Calculated properties

unsupported (0001) nanosheet of 6 cation layers taken from the wurtzite polymorph of GaN (P6_3mc), 2×2 slab, Cl⁻ on the positive side and H⁺ on the negative side, each at a coverage of 4 per 35 Å² / PBEsol on r²SCAN+rVV10 geometries (remark: not checked against measurements; the relaxation didn't fully converge; unsure, as the film's gap is nearly or fully closed in r2SCAN+rVV10; includes the effect of the field from its faces' net charge) / surface excess energy per unit area relative to the parent crystal and gaseous HCl at 0 K, averaged over both sides 0.108 J/m² / energy with respect to bulk wurtzite (P63mc) and gas-phase HCl at 0 K 19.8 meV per cation / reaction energy relative to the bare film per pair of charges added to the surfaces, with uptake of HCl (negative if favorable) -3.263 eV